Computed values

[r2SCAN] Ca3SnSi2O9 (P21/c): occupation n_2p per O atom = 5.2, occupied O 2p band centre relative to the VBM = -2.13 eV
[r2SCAN+U] Ti₂Mn₂LaSr₃O₁₂ (R-3m, rhombohedral): occupation n_5d per La atom = 1.1, occupied La 5d band centre relative to the VBM = -3.77 eV, occupation n_4f per La atom = 0.2, occupied La 4f band centre relative to the VBM = -2.73 eV, occupation n_3d per Mn atom = 4.8, occupied Mn 3d band centre relative to the VBM = -4.51 eV
[r2SCAN+rVV10] PaAuRbSe₃ (Cmcm, orthorhombic): occupation n_4p per Rb atom = 6.0, occupied Rb 4p band centre relative to the VBM = -11.82 eV, occupation n_5d per Au atom = 9.6, occupied Au 5d band centre relative to the VBM = -4.66 eV, occupation n_6d per Pa atom = 2.5, occupation n_5f per Pa atom = 1.9
[r2SCAN] Li₂NaSbCl₆ (R3, rhombohedral): occupation n_5s per Sb atom = 1.9, occupied Sb 5s band centre relative to the VBM = -6.91 eV, occupation n_5p per Sb atom = 1.9, occupation n_3p per Cl atom = 5.6, occupied Cl 3p band centre relative to the VBM = -2.09 eV
[r2SCAN] Rh₄Mg₃Sc (R-3m, rhombohedral): occupation n_3d per Sc atom = 1.8, barycentre of the filled part of the Sc 3d band referenced to the Fermi energy = -2.32 eV, occupation n_4d per Rh atom = 8.7, barycentre of the filled part of the Rh 4d band referenced to the Fermi energy = -1.99 eV
[r2SCAN] Fe13Ge2 (P-1): occupation n_3d per Fe atom = 6.8, barycentre of the filled part of the Fe 3d band referenced to the Fermi energy = -2.50 eV, occupation n_4s per Ge atom = 1.5, barycentre of the filled part of the Ge 4s band referenced to the Fermi energy = -9.84 eV, occupation n_4p per Ge atom = 3.3, barycentre of the filled part of the Ge 4p band referenced to the Fermi energy = -4.53 eV
[r2SCAN+rVV10] SnGaBrCl₄ (C2/m, monoclinic): occupation n_4s per Ga atom = 0.9, occupied Ga 4s band centre relative to the VBM = -8.90 eV, occupation n_4p per Ga atom = 1.5, occupation n_5s per Sn atom = 1.9, occupied Sn 5s band centre relative to the VBM = -4.48 eV, occupation n_5p per Sn atom = 1.4
[r2SCAN] Ni₂LaPN (Cmcm, orthorhombic): occupation n_3p per P atom = 3.7, barycentre of the filled part of the P 3p band referenced to the Fermi energy = -4.71 eV, occupation n_2p per N atom = 4.0, barycentre of the filled part of the N 2p band referenced to the Fermi energy = -2.92 eV
[r2SCAN] GaMg₂SrGe (I4mm, tetragonal): occupation n_4p per Ge atom = 4.0, barycentre of the filled part of the Ge 4p band referenced to the Fermi energy = -2.34 eV
[r2SCAN+rVV10] ZrLa₃K₃S₈ (R-3m, rhombohedral): occupation n_3p per K atom = 6.0, occupied K 3p band centre relative to the VBM = -12.44 eV, occupation n_5d per La atom = 1.7, occupation n_4f per La atom = 0.2, occupied La 4f band centre relative to the VBM = -0.70 eV, occupation n_4d per Zr atom = 2.5
[r2SCAN] Pt₄NiFe (Cmmm, orthorhombic): occupation n_3d per Fe atom = 6.4, barycentre of the filled part of the Fe 3d band referenced to the Fermi energy = -4.06 eV, occupation n_3d per Ni atom = 8.7, barycentre of the filled part of the Ni 3d band referenced to the Fermi energy = -2.34 eV, occupation n_5d per Pt atom = 9.0, barycentre of the filled part of the Pt 5d band referenced to the Fermi energy = -3.57 eV
[r2SCAN] Pt2Ga (Pnma): occupation n_5d per Pt atom = 9.0, barycentre of the filled part of the Pt 5d band referenced to the Fermi energy = -3.47 eV, occupation n_4s per Ga atom = 1.1, barycentre of the filled part of the Ga 4s band referenced to the Fermi energy = -7.81 eV, occupation n_4p per Ga atom = 2.2, barycentre of the filled part of the Ga 4p band referenced to the Fermi energy = -4.81 eV
[r2SCAN] TaNbC (C2/m): occupation n_5d per Ta atom = 3.8, barycentre of the filled part of the Ta 5d band referenced to the Fermi energy = -2.94 eV, occupation n_4d per Nb atom = 4.0, barycentre of the filled part of the Nb 4d band referenced to the Fermi energy = -2.84 eV, occupation n_2p per C atom = 3.2, barycentre of the filled part of the C 2p band referenced to the Fermi energy = -4.66 eV
[r2SCAN+rVV10] KGe₂Cl₆ (C2/m, monoclinic): occupation n_3p per K atom = 6.0, barycentre of the filled part of the K 3p band referenced to the Fermi energy = -13.09 eV, occupation n_4s per Ge atom = 1.7, barycentre of the filled part of the Ge 4s band referenced to the Fermi energy = -7.10 eV, occupation n_4p per Ge atom = 1.7, occupation n_3p per Cl atom = 5.4
[r2SCAN+rVV10] FeHo₆Sb₂ (P-62m, hexagonal): occupation n_5d per Ho atom = 2.2, barycentre of the filled part of the Ho 5d band referenced to the Fermi energy = -1.74 eV, occupation n_3d per Fe atom = 6.7, barycentre of the filled part of the Fe 3d band referenced to the Fermi energy = -2.54 eV, occupation n_5s per Sb atom = 1.5, barycentre of the filled part of the Sb 5s band referenced to the Fermi energy = -9.87 eV
[r2SCAN] GaCoSm₃S₇ (P6₃, hexagonal): occupation n_3p per S atom = 4.7, occupied S 3p band centre relative to the VBM = -2.50 eV